Simulation summary

| crystal | symmetry | functional | result |
|---|---|---|---|
| CsP2S7V | No. 5 | r²SCAN | mean Bader charge on cesium atoms 0.87 e; mean Bader charge on vanadium atoms 1.55 e; mean Bader charge on phosphorus atoms 1.58 e; mean Bader charge on sulfur atoms -0.80 e |
| MoO3Y | No. 62 | r²SCAN+U | mean Bader charge on yttrium atoms 2.22 e; mean Bader charge on molybdenum atoms 1.92 e; mean Bader charge on oxygen atoms -1.38 e |